Simulation summary

We ran hybrid DFT (HSE06) on the Ti interstitial in beta-Si₃N₄ in P6₃/m, no. 176 (net spin 2 μB at charge +2 and 3 μB at charge +1) (remark: such values missed their lab check) and found that its energy released on relaxing charge state +2 from the equilibrium geometry of charge state +1 to its own is 0.51 eV, its Huang–Rhys factor in charge state +2, starting from the geometry of charge state +1 is 5.5, its ħΩ (charge +2, +2/+1 configuration coordinate) is 79 meV, its energy released on relaxing charge state +1 from the equilibrium geometry of charge state +2 to its own is 0.50 eV, its Huang–Rhys factor in charge state +1, starting from the geometry of charge state +2 is 5.4 and its ħΩ (charge +1, +2/+1 configuration coordinate) is 76 meV. When interstitial B in Mo in Im-3m (most stable site, B next to 6 Mo, B taken from α-rhombohedral B) is calculated with PBEsol on rescaled r2SCAN geometries (remark: the same calculation in r2SCAN missed its lab check on heats of solution), the solution energy E_sol excluding zero-point energy is 1.67 eV. We ran HSE06 on r2SCAN+rVV10 geometries on Al₀.₆₇Sc₀.₃₃N (zinc blende, compensating vacancies: 4.17% of cation sites, 4.17% of N sites) (stress-free, one quasi-random Al30Sc16N46 cell) (remark: not checked against measurements) and found that its valence-band-edge shift from the wurtzite phase, referenced to the anions is 0.15 eV and its conduction band minimum relative to that of the wurtzite phase, anion-aligned is -0.27 eV. When a Si–Ge defect pair (Siᵢ–Ge_Si) in Si (charge +1, spin 1/2, about Cs symmetry, nucleus: Ge with 4 Si at 2.39 to 2.43 Å, part of the defect, 3.09 Å from the atom with the most spin) is calculated with hybrid DFT (HSE06) (remark: this charge is never the stable one; the isotropic part lacks core polarization), the isotropic ⁷³Ge hyperfine constant is -9.57 MHz and the ⁷³Ge axial hyperfine parameter b (defined by A∥ = a + 2b) is -0.61 MHz. We ran DFT (PBEsol) on the antipolar Pbca polymorph of Hf₀.₅Zr₀.₅O₂ co-substituted with yttrium (6.25% of metal sites) and cerium (3.12% of metal sites) and compensated by oxygen vacancies (1.56% of oxygen sites) (stress-free, one quasi-random Zr15Hf14Y2CeO63 cell) and found that its shortest lattice parameter of the pseudocubic cell is 5.041 angstrom, its median of the three pseudocubic lattice parameters is 5.098 angstrom and its pseudocubic long-axis length is 5.247 angstrom. When a Zn atom (bonded to 4 O at 1.88 to 2.07 Å) in amorphous Ga-Zn mixed oxide with a molar Ga-to-Zn ratio of 2:1 (defect-free, quenched sample 1) is calculated with DFT (r2SCAN) (remark: such values missed their lab check; a learned potential made the glass), the C_Q (e²qQ/h) of ⁶⁷Zn is -28.4 MHz and the η_Q is 0.78. When V_O in a-InGaZnO₄ is calculated with HISS + transition-state theory with r2SCAN prefactors (remark: a learned potential made the glass; not checked against measurements), the inter-sample standard deviation of the diffusivity activation energy, charge state +2, between 100 and 400 °C is 0.20 eV. We ran transition-state theory on optB88-vdW//r2SCAN+rVV10 (no better than guessing on published processes) on the initial uptake of (diisopropylamino)silane after the inhibitor (dimethylamino)trimethylsilane (100 Pa; a full layer wherever it stays) on bare Ru(0001) vs. amorphous Si₃N₄ (4.3 nm⁻² NH₂, 4.3 nm⁻² NH) (precursor at 10 Pa) (remark: r2SCAN+rVV10 missed its lab check on sticking probabilities; first steps on ideal surfaces, not a film's selectivity; one patch of a glass that a learned potential made; the slab has a lower form; this approach missed its lab check on selectivity; uptake on Ru(0001) may be too high; uptake on Si3N4 may be too low) and found that its log10[uptake rate on Ru(0001) / uptake rate on Si₃N₄] at 150 °C is 11.4, its log10[uptake rate on Ru(0001) / uptake rate on Si₃N₄] at 250 °C is 10.4 and its log10[uptake rate on Ru(0001) / uptake rate on Si₃N₄] at 350 °C is 9.8. When the W vacancy on bcc W(111) (ideal cut) is calculated with RPBE + transition-state theory with r2SCAN vibrations (remark: the same calculation in r2SCAN missed its lab check on pure metals' adatoms; this ideal face wouldn't be stable in equilibrium), the lg D_defect (D in cm²/s, 300 °C) is -18.1, the decimal logarithm of the surface diffusion product δD_s in cm³/s at 100 °C is -44.6, the decimal logarithm of the surface diffusion product δD_s in cm³/s at 300 °C is -32.1 and the decimal logarithm of the surface diffusion product δD_s in cm³/s at 400 °C is -28.6. When substitutional defect Zn_W in an unsupported 2H-WSe₂ sheet one monolayer thick is calculated with r2SCAN+rVV10 (remark: such values missed their lab check), the (−2/−1) defect level above the top of the valence band is 1.94 eV, the (−2/−1) defect level below the bottom of the conduction band is -0.24 eV and the vacuum-aligned ε(-1/-2) is -3.41 eV. When stepped Ir(211) with one Ir atom at a depth of 2.2 Å replaced by P is calculated with RPBE on rescaled rev-vdW-DF2 geometries (remark: the same calculation in rev-vdW-DF2 missed its lab check on pure metals; metastable, as the impurity lies over 1 eV lower away from the site), the substitution energy E_sub with PH₃ gas minus 3/2 H₂ as the P reservoir and solid Ir as the Ir reservoir is 0.77 eV and the impurity segregation energy, E(this site) − E(same site type 4.6 Å deep) is -0.73 eV. We ran transition-state theory on rev-vdW-DF2//r2SCAN+rVV10 on the reaction O-[C3H9Si]* + Ru(dmpd)2 → O-Ru(dmpd)* + [C3H9Si]dmpd (Ru(dmpd)2 = bis(2,4-dimethylpentadienyl)ruthenium) at a full inhibitor layer of (dimethylamino)trimethylsilane (bound by SiMe3(NMe2) + H* → SiC3H9* + C2H7N; 2.8 per nm²) on a-SiO₂ (4.1 OH/nm²) (1.45 nm² cell, gas at 10 Pa) (remark: not checked against measurements; from a constrained structure, not a true saddle; one patch of a glass that a learned potential made; the slab has a lower form; with estimated vibrations) and found that its log10 of the surface reaction rate constant relative to the adsorbed state, k in s⁻¹, T = 250 °C is -32.7. When gaseous PtCl2 (name: platinum dichloride) is calculated with CCSD(T)//ωB97X-D3(BJ) (remark: not checked against measurements), the vertical ionization potential is 10.64 eV, the adiabatic IE is 10.62 eV, the vertical electron affinity EA_v is 3.46 eV, the adiabatic electron affinity EA_ad is 3.59 eV and the vertical detachment energy of the anion is 3.74 eV. When an Al self-interstitial in LiAl₃ in Pm-3m, no. 221 (having pushed one Li off its site) is calculated with PBEsol + dilute-defect thermodynamics (remark: not checked against measurements; defects are too plentiful for the dilute model), the effective energy of formation of the defect at low temperature, stoichiometric crystal is 2.18 eV. When a H–Sc defect pair (Hᵢ–Sc_Hf) in baddeleyite-type HfO₂ (net spin 1 μB at charge +1 and 0 μB at charge 0) is calculated with DD-r2SCAN (remark: such values missed their lab check), the vertical emission energy for radiative electron capture at charge state +1 is 4.37 eV. We ran PBE0-D3(BJ)//ωB97X-D3(BJ) on the gas-phase dissociative electron attachment e⁻ + YCl3(OMe2) → YCl2(OMe2) + Cl⁻ (remark: not checked against measurements) and found that its reaction threshold energy from thermochemistry at 0 K is 2.03 eV. We ran rev-vdW-DF2 on solid Hf(C7H7)(C5H4Me) (C7H7 has SMILES C1=CC=C[CH-]C=C1) (molecular crystal, space group P21/c, 4 formula units per primitive cell, hypothetical packing copied from the Zr analogue) and found that its dens. is 2.227 g/cm³ and its unit cell dimension along the unique axis is 8.129 angstrom. We ran r2SCAN+rVV10 on C2/m β-Ga₂O₃ as a free-standing (001) film of 6 cation layers (indexed on a 12.2 × 3.0 × 5.8 Å cell, 2×1 cell, with 1 NH3 taken up on each face per 37 Å² cell) (remark: not checked against measurements) and found that its tensile surface stress along the 6.08 Å in-plane lattice vector (compression negative) is 2.16 N/m, its surface stress f_⊥ (perpendicular to the 6.08 Å cell edge, positive for tension) is -1.61 N/m and its magnitude of the shear component of the surface stress along the 6.08 Å axis is 0.02 N/m. When the aqueous conversion of [CoF4(H2O)2]⁻ (octahedral, singlet) to [CoF4(H2O)]⁻ (trigonal bipyramidal, quintet) (balanced by liquid water) is calculated with r2SCAN-D4/SMD//B3LYP-D4 with no outer waters (remark: not checked against measurements), the standard Gibbs energy change at 25 °C is -18.1 kJ mol⁻¹. When an O–C defect pair (Oᵢ–C_Al) in sapphire (Al₂O₃) (charge +2, spin 1/2, about C1 symmetry, nucleus: O with 1 O at 1.40 Å and 1 C at 1.41 Å, part of the defect, 2.08 Å from the atom with the most spin) is calculated with r2SCAN on HSE06 geometries (remark: the sign means little, as η is near 1), the ¹⁷O quadrupole coupling constant is 17.4 MHz. When a Ga atom (with a share of the trapped electrons; neighbours O at 1.84, 1.90 and 1.90 Å; nearest metal Ga at 2.34 Å; 2.94 Å from the defect) at interstitial H (charge -1; as a hydroxyl; nearest metals Ga at 2.4 Å, Zn at 2.5 Å, Zn at 2.6 Å, Zn at 2.7 Å and Ga at 2.9 Å) in amorphous 1:3:6 indium-gallium-zinc oxide is calculated with HSE06 ΔSCF on r2SCAN geometries (remark: not checked against measurements; a learned potential made the glass; metals trap two of the electrons, and in HSE06 such forms are almost never as stable as charge +1; includes a lasting rearrangement of the glass; without the cell's charged background, about 0.2 eV higher per unit of positive charge), the Ga 2p core-level shift (CLS) from the mean Ga binding energy in the pristine film is -0.38 eV. When Ga₂Mg₅ in Ibam, no. 72 (r2SCAN structure, axes c < a < b) is calculated with HSE06 + Boltzmann transport with a constant relaxation time (remark: the same calculation in r2SCAN missed its lab check on Hall coefficients for a constant mean free path; the mean Hall coefficient's sign depends on the scattering that is assumed), the ordinary R_H at 295 K (H ∥ a, low-field limit, negative if electron-like) is -1.33 ×10⁻¹⁰ m³/C, the normal Hall coefficient at 295 K (low field along b, negative for n-type conduction) is -2.42 ×10⁻¹⁰ m³/C, the normal Hall coefficient at 295 K in a weak magnetic field parallel to c (negative for n-type conduction) is 0.310 ×10⁻¹⁰ m³/C and the ordinary R_H at 295 K (low-field limit, directional average, negative if electron-like) is -1.15 ×10⁻¹⁰ m³/C. We ran r2SCAN-D4//ωB97X-D3(BJ) on the gas-phase dissociative electron attachment e⁻ + HfCl3(OSiMe3) → HfCl3 + OSiMe3⁻ (remark: not checked against measurements) and found that its reaction threshold energy from thermochemistry at 0 K is 3.25 eV. We ran ωB97M-V//ωB97X-D3(BJ) on the dissociation of rearranged SiClBrI₂⁺ into SiClBrI and I⁺ in the gas phase (remark: not checked against measurements) and found that its E_diss at 0 K is 3.85 eV.